r2SCAN+rVV10 gives monoclinic VTaO₄ (P2/c, monoclinic) a net magnetic moment μ of 0.00 μB per atom. r²SCAN gives hexagonal Bi₁₈Zr₂₇Cs₂N₁₈ (P-6m2, hexagonal) a crystal density of 7.61 g cm⁻³, a cohesive energy of the solid of 5.51 eV atom⁻¹ and a D(EF) of 0.26 per eV per atom. r²SCAN predicts that orthorhombic W₂B₃ (Cmcm, orthorhombic) has a crystal density of 14.17 g cm⁻³, a formation energy with respect to competing phases of 180 meV per atom, a cohesive energy of the solid of 7.09 eV atom⁻¹ and a D(EF) of 0.35 per eV per atom. r2SCAN+rVV10 predicts that rhombohedral Hf₁₅N₁₆ (R-3m, rhombohedral) has a heat of formation of -1.95 eV atom⁻¹. r²SCAN predicts that rhombohedral Bi₃YO₆ (R-3, rhombohedral) has a heat of formation of -1.86 eV atom⁻¹. r2SCAN+rVV10 predicts that rhombohedral ordered Ga₀.₅Al₁₅.₅Sb₁₉(01-12) surface (R3, rhombohedral) has a surface energy of 0.81 J m⁻². r²SCAN predicts that La2HgTiO6 (P21/c) has an incompressibility of 151 GPa. r²SCAN predicts that cubic PtRuTiMg (F-43m, cubic) has a rigidity modulus of 99 GPa and an elastic modulus (E) of 253 GPa.